Calculated properties

## IrGe2 [Fm-3m], Si substituting for Ge, 1 in 16
GAM results
substitution energy: -0.36 eV